{"compound": "orthorhombic Ti8Ru7Al15", "space_group": "Imm2", "system": "(010) surface plane", "method": "DFT (r2SCAN)", "surface energy γ [J/m2]": 2.12}
{"compound": "tetragonal Mg2CdZnSe4", "space_group": "I-42m", "system": "(114) surface plane", "method": "r²SCAN+rVV10", "surface energy γ [J/m2]": 0.76}